reaction Cu(P(CH3)3)(acac)(g) + 1/2 [Al(N(CH3)2)3]2(g) → Cu(s) + Al(N(CH3)2)2(acac)(g) + P(CH3)3(g) + CH3NCH2(g) + 1/2 H2(g), acac: acetylacetonate
functional: rev-vdW-DF2
remark: this method missed its lab check, putting depositions too far uphill
electronic reaction energy: 0.22 eV
reaction free energy with each gas at 1 bar (200 °C): -1.47 eV
reaction free energy with each gas at 1 bar (300 °C): -1.77 eV
reaction free energy with each gas at 1 bar (400 °C): -2.07 eV

net deposition reaction TiF4 (g) + 4 SiH2Cl2 (g) -> TiSi2 (s) + 2 SiF2 (g) + 8 HCl (g)
functional: r2SCAN+rVV10//rev-vdW-DF2
remark: this method missed its lab check, putting depositions too far uphill
electronic reaction energy: 8.85 eV
reaction free energy with each gas at 1 bar (200 °C): 5.55 eV
reaction free energy with each gas at 1 bar (300 °C): 4.91 eV
reaction free energy with each gas at 1 bar (400 °C): 4.27 eV

reaction Ir(hfac)(CO)2(g) + 1/4 B2H6(g) → Ir(s) + 1/2 BH2OC(CF3)(CHC(CF3)(O))(g) + 1/2 Hhfac(g) + 2 CO(g), Hhfac: hexafluoroacetylacetone (enol), hfac: hexafluoroacetylacetonate
functional: optB88-vdW//rev-vdW-DF2
remark: this method missed its lab check, putting depositions too far uphill
electronic reaction energy: 0.89 eV
reaction free energy with each gas at 1 bar (200 °C): -0.46 eV
reaction free energy with each gas at 1 bar (300 °C): -0.72 eV
reaction free energy with each gas at 1 bar (400 °C): -0.98 eV

reaction HfBr4(g) + 1/2 Si2Cl6(g) + 7/2 H2(g) → HfSi(s) + 4 HBr(g) + 3 HCl(g)
functional: r2SCAN+rVV10//rev-vdW-DF2
remark: this method missed its lab check, putting depositions too far uphill
electronic reaction energy: 6.37 eV
reaction free energy with each gas at 1 bar (200 °C): 4.94 eV
reaction free energy with each gas at 1 bar (300 °C): 4.65 eV
reaction free energy with each gas at 1 bar (400 °C): 4.37 eV

the reaction Ni(dmap)2(g) + 5/3 Al(CH3)3(g) → NiAl(s) + 2/3 AlH2(dmap)(g) + 4/3 CH3N(CH3)CH2C(CH3)O(g) + 5 CH3(g), dmap: 1-dimethylamino-2-propoxide
functional: RPBE//rev-vdW-DF2
remark: this method missed its lab check, putting depositions too far uphill
electronic reaction energy: 6.39 eV
reaction free energy with each gas at 1 bar (200 °C): 2.50 eV
reaction free energy with each gas at 1 bar (300 °C): 1.82 eV
reaction free energy with each gas at 1 bar (400 °C): 1.15 eV

overall reaction Mo(PF3)6(g) + 4 SiHCl3(g) = MoSi2(s) + 2 SiCl4(g) + 6 PF3(g) + 4 HCl(g)
functional: optB88-vdW//rev-vdW-DF2
remark: this method missed its lab check, putting depositions too far uphill
electronic reaction energy: 5.25 eV
reaction free energy with each gas at 1 bar (200 °C): -0.23 eV
reaction free energy with each gas at 1 bar (300 °C): -1.27 eV
reaction free energy with each gas at 1 bar (400 °C): -2.29 eV

reaction TaI5(g) + NH3(g) → TaN(s) + 3/2 H2(g) + 5/2 I2(g)
functional: RPBE//rev-vdW-DF2
remark: this method missed its lab check, putting depositions too far uphill
electronic reaction energy: 2.17 eV
reaction free energy with each gas at 1 bar (200 °C): 0.83 eV
reaction free energy with each gas at 1 bar (300 °C): 0.62 eV
reaction free energy with each gas at 1 bar (400 °C): 0.41 eV

reaction W(C6H6)2(g) + 12 N2O(g) → W(s) + C6H6(g) + 6 CO2(g) + 3 H2(g) + 12 N2(g)
functional: r2SCAN+rVV10//rev-vdW-DF2
remark: this method missed its lab check, putting depositions too far uphill
electronic reaction energy: -30.67 eV
reaction free energy with each gas at 1 bar (200 °C): -37.85 eV
reaction free energy with each gas at 1 bar (300 °C): -39.14 eV
reaction free energy with each gas at 1 bar (400 °C): -40.45 eV

reaction Ru(C6H6)(chd)(g) + 17/2 CH3OH(g) → Ru(s) + 17/2 CO(g) + 12 CH4(g), chd: 1,3-cyclohexadiene
functional: RPBE//rev-vdW-DF2
remark: this method missed its lab check, putting depositions too far uphill
electronic reaction energy: -3.17 eV
reaction free energy with each gas at 1 bar (200 °C): -11.80 eV
reaction free energy with each gas at 1 bar (300 °C): -13.34 eV
reaction free energy with each gas at 1 bar (400 °C): -14.86 eV

the reaction Ni(CH2CHCH2)Cp(g) + 21/2 O2(g) → Ni(s) + 8 CO2(g) + 5 H2O(g)
functional: rev-vdW-DF2
remark: this method missed its lab check, putting depositions too far uphill
electronic reaction energy: -44.87 eV
reaction free energy with each gas at 1 bar (200 °C): -45.23 eV
reaction free energy with each gas at 1 bar (300 °C): -45.38 eV
reaction free energy with each gas at 1 bar (400 °C): -45.53 eV

the reaction Ni(iPr-amd)2(g) + SiH2Cl2(g) → NiSi(s) + 2 CH3CH(CH3)NCHCH3(g) + 2 CH3CN(g) + C2H2(g) + 2 H2(g) + 2 HCl(g), iPr-amd: N,N'-diisopropylacetamidinate
functional: RPBE//rev-vdW-DF2
remark: this method missed its lab check, putting depositions too far uphill
electronic reaction energy: 3.94 eV
reaction free energy with each gas at 1 bar (200 °C): -2.11 eV
reaction free energy with each gas at 1 bar (300 °C): -3.18 eV
reaction free energy with each gas at 1 bar (400 °C): -4.26 eV

reaction Cu(hfac)(cod)(g) → Cu(s) + 41/4 C(s) + CO2(g) + 7/4 CH4(g) + 6 HF(g), cod: 1,5-cyclooctadiene, hfac: hexafluoroacetylacetonate
functional: r2SCAN+rVV10//rev-vdW-DF2
remark: this method missed its lab check, putting depositions too far uphill
electronic reaction energy: -5.52 eV
reaction free energy with each gas at 1 bar (200 °C): -11.06 eV
reaction free energy with each gas at 1 bar (300 °C): -12.12 eV
reaction free energy with each gas at 1 bar (400 °C): -13.16 eV

reaction PtF6(g) + 3 chd(g) → Pt(s) + 3 C6H6(g) + 6 HF(g), chd: 1,3-cyclohexadiene
functional: r2SCAN+rVV10//rev-vdW-DF2
remark: this method missed its lab check, putting depositions too far uphill
electronic reaction energy: -9.17 eV
reaction free energy with each gas at 1 bar (200 °C): -12.50 eV
reaction free energy with each gas at 1 bar (300 °C): -13.15 eV
reaction free energy with each gas at 1 bar (400 °C): -13.81 eV

reaction Mo(PhEt)2(g) → Mo(s) + PhEt(g) + cyclo[C(CHCH2)CHCHCHCHCH](g) + H2(g), PhEt: ethylbenzene
functional: optB88-vdW//rev-vdW-DF2
remark: this method missed its lab check, putting depositions too far uphill
electronic reaction energy: -0.06 eV
reaction free energy with each gas at 1 bar (200 °C): -1.90 eV
reaction free energy with each gas at 1 bar (300 °C): -2.24 eV
reaction free energy with each gas at 1 bar (400 °C): -2.57 eV

reaction ScCp3(g) + SiH3CH3(g) → ScSi(s) + 43/14 CpH(g) + 9/14 CH4(g)
functional: optB88-vdW//rev-vdW-DF2
remark: this method missed its lab check, putting depositions too far uphill
electronic reaction energy: 1.78 eV
reaction free energy with each gas at 1 bar (200 °C): 0.61 eV
reaction free energy with each gas at 1 bar (300 °C): 0.35 eV
reaction free energy with each gas at 1 bar (400 °C): 0.11 eV

the reaction 2 Ni(acac)2(g) + 13/2 [AlH(CH3)2]2(g) → Ni2Al3(s) + 4 Al(acac)(CH3)2(g) + 6 Al(CH3)3(g) + 13/2 H2(g), acac: acetylacetonate
functional: optB88-vdW//rev-vdW-DF2
remark: this method missed its lab check, putting depositions too far uphill
electronic reaction energy: -7.36 eV
reaction free energy with each gas at 1 bar (200 °C): -12.99 eV
reaction free energy with each gas at 1 bar (300 °C): -14.06 eV
reaction free energy with each gas at 1 bar (400 °C): -15.14 eV